According to DFT-r2SCAN, rhombohedral CaSrNF (R3m) (remark: signs depend on the cell's orientation) has a Pockels tensor component r51 (electronic part) of -1.72 pm/V, a Pockels tensor component r22 (electronic part) of 1.39 pm/V, a Pockels tensor component r13 (electronic part) of -1.42 pm/V and a Pockels tensor component r33 (electronic part) of 0.47 pm/V.
According to DFT-r2SCAN, orthorhombic YOF (Pnma) (for T = 600 K) has a grain-interior phonon thermal conductivity parallel to a at 100 nm grain size of 2.1 W/m·K, a b-axis lattice thermal conductivity of a single 100 nm grain of 4.1 W/m·K and a c-axis κ_ph within one 100 nm crystallite of 4.3 W/m·K.
According to DFT-r2SCAN, monoclinic Ba4Cu2O7 (barium copper oxide) (P21/c) (for T = 300 K) has a grain-interior phonon thermal conductivity parallel to a at 100 nm grain size of 2.4 W/m·K, a b-axis lattice thermal conductivity of a single 100 nm grain of 2.4 W/m·K and a c-axis κ_ph within one 100 nm crystallite of 2.5 W/m·K.
At the HSE06+SOC level, LuAgSi (P-62m) shows an intrinsic Seebeck coefficient along the a axis at 300 K of -5 μV K⁻¹, an intrinsic Seebeck coefficient along the a axis at 600 K of 2 μV K⁻¹, an intrinsic Seebeck coefficient along the a axis at 900 K of 16 μV K⁻¹, a Seebeck tensor component S_cc at 300 K without doping of -24 μV K⁻¹, a Seebeck tensor component S_cc at 600 K without doping of -31 μV K⁻¹ and a Seebeck tensor component S_cc at 900 K without doping of -27 μV K⁻¹.